AgNCO in R3m was studied in hybrid DFT (HSE06), where its computed band gap equals 3.40 eV. Within HISS, AgCuCd4 in C2/m (on the lattice of AgCuZn4) is found to have a computed band gap of 0.00 eV. Within PBE0-1/3, BaPd2S4 in P21/m is found to have a computed band gap of 3.09 eV. SrBi2SnO6 in R3 (under biaxial strain of -1.6% in the (10-10) plane) was studied in DFT (PBEsol) (remark: doubtful: the cells may differ in a second way, such as a distortion that only some of them made, so their differences needn't come from the stated change), where its computed band gap equals 2.83 eV.